formula; space group; system; experimental value; method; remark; result
C2Mn5Si; I4/mcm; -; -; PBE; -; E_form -0.1 eV atom⁻¹
Fe2MnNi9; Cmmm; -; -; MACE-MPA-0 (machine-learned potential); without LO-TO splitting; highest phonon wavenumber at q = 0 (without LO–TO splitting) 274 1/cm
ordered Sn0.625Ge0.375O; Cm; 0.5 GPa; -; HSE06@PBE; -; calculated lowest direct bandgap 2.421 eV
ordered In0.5Ga0.5Se; P-6m2; -; -; PBEsol+D3; doubtful: it includes the strain energy of another functional's geometry; E_form -0.5 eV atom⁻¹
In2PAs; P-4m2; -; -; PBEsol; doubtful: the gap is so narrow that the bands may be crossed or inverted; calculated lowest direct bandgap 0.055 eV
Co3Ge2SiZr3; P-6; in the Ti3Co3Ge2Si lattice; -; RPBE; -; N(E) within ~0.2 eV of E_F 0.626 states/eV per atom
BrGe4ISb2; Cm; -; -; PBEsol; -; average volume per atom 26 Å^3/atom
Cl6SnZn; -; 2D slab, in the ZnGeCl6 lattice; -; HSE06@PBE; -; calculated electronic band gap 4.6 eV
CdS3Se3Zn5; Cm; (100) biaxial strain, ε = -1.5%; -; PET-OMat-S (machine-learned potential); -; "strain energy per atom 3.767 meV atom⁻¹; mean in-plane stress σ_∥ (positive = tensile) -1.804 GPa"
CrNiSe2; P-3m1; -; -; MACE-MPA-0 (machine-learned potential); without LO-TO splitting; highest phonon wavenumber at q = 0 (without LO–TO splitting) 181 1/cm
Ga4Ru3; C2/m; -; -; PBEsol; -; "lattice parameter a 11.64 angstrom; unit cell dimension b 4.067 angstrom; unit cell dimension c 5.098 angstrom; ρ 8.540 g/cm3; average nearest-neighbour interatomic distance 2.514 angstrom; β angle of the conventional unit cell 110.3 degrees"
B2 RhAl; Pm-3m; -; -; AM05; doubtful; average band velocity magnitude at E_F 5.273 10⁵ m/s
PbSe2Sn; R-3m; -; -; r2SCAN; -; "lattice parameter a 4.312 angstrom; unit cell dimension c 21.14 angstrom; ρ 7.078 g/cm3; average nearest-neighbour interatomic distance 3.034 angstrom; smallest first-neighbour distance of tin 3.018 angstrom; maximum first-shell bond length around tin 3.018 angstrom"
C3Ge2Si5; R3m; (0001) biaxial strain, ε = +1%; -; GFN1-xTB (tight binding); doubtful: it relaxed to a cell whose proportions differ from the given one's by over 8%; calculated electronic band gap 0.0 eV
HfZrN2; P-3m1; -; -; PET-OMat-S (machine-learned potential); -; E_form -1.8 eV atom⁻¹
Mo2Re; Fmmm; (001) biaxial strain, ε = -2%; -; LDA (VWN); -; "N(E) within ~0.2 eV of E_F 0.869 states/eV per atom; average band velocity magnitude at E_F 6.671 10⁵ m/s"
As2AuMn2Ni; R3m; in the Mn2NiAuSb2 lattice; -; revPBE; -; "N(E) within ~0.2 eV of E_F 0.252 states/eV per atom; spin polarization ratio near the Fermi energy 75.56 %; maximum atom-resolved spin moment 4.066 μB"
Ge2O6Sn; C2/c; (001)-plane biaxial strain: +1%, cell clamped out of plane; -; HSE06@PBE; -; calculated electronic band gap 4.0 eV
Al2As3In; I-4m2; -; -; PBE0@PBE; -; calculated lowest direct bandgap 2.407 eV
Ga3NO3; R-3m; under uniaxial strain of +1% in the [11-20] direction; -; CHGNet 0.3.0 (machine-learned potential); -; "strain energy per atom 0.486 meV atom⁻¹; stress along the uniaxial loading direction (positive for tension) 1.478 GPa"
GeO8Si2Sn; Pmmm; -; -; PBE; -; electron band mass 0.28 m_e
N4NbTi2Zr; Cmmm; -; -; PBEsol; -; N(E) within ~0.2 eV of E_F 0.414 states/eV per atom
ordered GeSe0.5Te0.5; Cm; (010) biaxial strain, ε = +2%; -; LDA; -; average volume per atom 24 Å^3/atom
CdGeBr6; -; sheet; -; r2SCAN; -; electron affinity (EA) 5.4 eV
ordered GaSe0.5S0.5; P63mc; (0001) biaxial strain, ε = -0.75%; -; r2SCAN; -; electron band mass 0.46 m_e
BaO6SrTiZr; Pmm2; (001) biaxial strain, ε = +4.5%; -; r2SCAN; doubtful; smallest first-neighbour distance of oxygen 1.811 angstrom
trigonal yttrium oxysulfide; -; -; static permittivity 18 (approximate value); PBEsol; -; static dielectric constant κ 14
Cd6Hg2MgTe10Zn; Pm; -; -; PET-MAD-S 1.6 (machine-learned potential); -; average volume per atom 34 Å^3/atom
Bi2MgNi2Ti; R3m; (0001) biaxial strain, ε = -1%; -; PBEsol; -; "lattice parameter a 4.250 angstrom; unit cell dimension c 21.31 angstrom; ρ 9.081 g/cm3; average nearest-neighbour interatomic distance 2.576 angstrom; smallest first-neighbour distance of magnesium 2.646 angstrom; maximum first-shell bond length around magnesium 3.031 angstrom"
FeB-type titanium monosilicide; -; -; -; RPBE; -; average volume per atom 15 Å^3/atom
AlAs2Ga3P2; Pmm2; under uniaxial strain of +2% in the [001] direction; -; PBE; -; average volume per atom 22 Å^3/atom
AlCHfNb; P-3m1; under uniaxial strain of +3% in the [0001] direction; -; PBEsol; -; "N(E) within ~0.2 eV of E_F 0.345 states/eV per atom; strain energy per atom 9.711 meV atom⁻¹; stress along the uniaxial loading direction (positive for tension) 6.870 GPa"